DFT results

amorphous Al2O3 with 7.2 F per nm², reaction aniline → NHPh* + H* (by N-H scission), 1.11 nm² cell, gas at 10 Pa
functional: transition-state theory on r2SCAN+rVV10
remark: this method missed its lab check on sticking probabilities; includes a rearrangement of the surface; one patch of a glass that a learned potential made; the product can fall back, so it assumes a further step that takes 1 s; the slab has a lower form; with estimated vibrations
common logarithm of the net per-site reaction rate in s⁻¹ at 150 °C, competition from other reactions ignored: -18.1
common logarithm of the net per-site reaction rate in s⁻¹ at 250 °C, competition from other reactions ignored: -14.7
common logarithm of the net per-site reaction rate in s⁻¹ at 350 °C, competition from other reactions ignored: -12.4
common logarithm of the net per-site reaction rate in s⁻¹ at 450 °C, competition from other reactions ignored: -11.6

amorphous Si3N4 with 4.3 NH2 and 4.3 NH per nm², reaction N-H* + Hf(NEtMe)4 → N-Hf(NEtMe)3* + HNEtMe (Hf(NEtMe)4 = tetrakis(ethylmethylamido)hafnium) at a full inhibitor layer of butanal (bound by butanal → C4H8O*; 0.9 per nm²), 1.16 nm² cell, gas at 10 Pa
functional: transition-state theory on r2SCAN+rVV10
remark: not checked against measurements; crowded by its periodic images; its edge-sharing tetrahedra may be unusually reactive; one patch of a glass that a learned potential made; the slab has a lower form; with estimated vibrations
activation energy for reaction out of the adsorbed state from the Arrhenius equation at 250 °C: 0.53 eV
log10 of the prefactor of the reaction from the adsorbed state in s⁻¹ at 250 °C: 11.1
log10 of the rate constant from the adsorbed state in s⁻¹ at 250 °C: 6.0

Al in place of one N atom 0.8 Å below the N-terminated ε-TaN(10-11) surface, aluminum relaxes away from the ideal site
functional: r2SCAN+rVV10 on rescaled rev-vdW-DF2 geometries
remark: the same calculation in rev-vdW-DF2 missed its lab check on pure metals
substitution energy (Al taken from solid Al, N returned to gaseous NH3 minus 3/2 H2): 1.37 eV
segregation energy E_seg with respect to the same type of site at a depth of 4.8 Å (negative if this site is favoured): -7.14 eV

diamond cubic elemental silicon (Fd-3m, cubic), point defect Ir(i), lowest-energy configuration for each charge state
functional: HSE06
hydrostatic strain-induced shift in formation energy for charge state q = -1 at ΔV/V = -1.5%, with EF at the valence band maximum: 74 meV
hydrostatic strain-induced shift in formation energy for charge state q = -1 at ΔV/V = +1.5%, with EF at the valence band maximum: -74 meV
strain-induced change in formation energy of the defect in charge state -1 with the Fermi level at the valence band maximum, most favourable orientation, (001) biaxial strain of -2%: 6 meV
strain-induced change in formation energy of the defect in charge state -1 with the Fermi level at the valence band maximum, most favourable orientation, (001) biaxial strain of +2%: -308 meV
formation energy at -1% strain under [110] uniaxial stress relative to the unstrained crystal, charge state -1, energetically most favourable orientation, Fermi level at the valence band maximum: -45 meV
formation energy at +1% strain under [110] uniaxial stress relative to the unstrained crystal, charge state -1, energetically most favourable orientation, Fermi level at the valence band maximum: -69 meV